Simulation summary

Task: estimate the r2SCAN meta-GGA result for interstitial hydrogen in amorphous gallium tin zinc oxide (Ga:Sn:Zn = 1:2:4) (charge -1, with H bonded to Zn at 1.68 Å, Zn at 2.09 Å, and 2.44 Å from the nearest O) (remark: a learned potential made the glass; this method's wavenumbers just missed their lab check).
Answer: highest H vibrational frequency in the harmonic approximation 1426 cm^-1 and Bader charge on H -0.48 e